At the M06-SX level, B4P3N (space group #44) (remark: doubtful: it includes the strain energy of another functional's geometry) shows an alloy formation enthalpy from the Fmm2 parent compounds BN and BP of 193.6 meV per atom. At the r²SCAN+rVV10 level, B4PN3 (space group #44) (remark: doubtful: the cell and its end members may not have kept one structure) shows an alloy formation enthalpy from the Fmm2 parent compounds BN and BP of 310.9 meV per atom.